Simulation summary

[r2SCAN+rVV10] Pd2Ir2S5 [R-3m]: magnetic moment = 0.00 μB/atom
[GGA-PBEsol] MgSiN2 [R-3m]: magnetic moment = 0.00 μB/atom
[r²SCAN] trigonal Ca17Ba23O40 [P3, #143], spin polarization neglected: density ρ = 5.02 g/cm^3, cohesion energy = 5.34 eV per atom
[r²SCAN] GeSe₂S [No. 2]: magnetic moment = 0.00 μB/atom